Computed values

Task: estimate the r2SCAN+rVV10 result for a (10-10)-oriented surface of La₃CrAl₃Ge₂ (P-62m) (12.4 Å thick film).
Answer: DOS within ~0.2 eV of EF 0.319 states/eV per atom, DOS spin polarization near EF 1.73 % and largest single-site spin moment (m_max) 3.582 μB